1. L12 PdCu3 [Pm-3m], Y substituting for Pd, 1 in 8: optB88-vdW (remark: doubtful: it includes the strain energy of another functional's geometry) substitutional energy 0.31 eV
2. monoclinic NbGdO4 (110) surface, thickness t = 4.8 Å: HSEsol E_vac − E_CBM 1.68 eV